Simulation summary

With r²SCAN+U+rVV10, we obtain for SnPdNi₂O₅ (Pmm2, No. 25) a V/N of 12 Å³/atom. With r²SCAN+U, we obtain for CdCuO₂ (I4/mcm, No. 140) a V/N of 12 Å³/atom. With r²SCAN+rVV10, we obtain for La2PdS5 (P21) a V/N of 22 Å³/atom. With r²SCAN, we obtain for AuFeSi₂ (P4/mmm, No. 123) a V/N of 14 Å³/atom. With r²SCAN, we obtain for Ba₂CuO₅B (P2₁, No. 4) a V/N of 16 Å³/atom. Calculations on YLaH₄ (P4/mmm, No. 123) with r²SCAN yield a V/N of 13 Å³/atom. Calculations on SnMn₅ (P6̄2m, No. 189) with r²SCAN yield a V/N of 16 Å³/atom. Calculations on NH₄CrCl₃ (Cc, No. 9) with HSE06+D3 yield a V/N of 14 Å³/atom.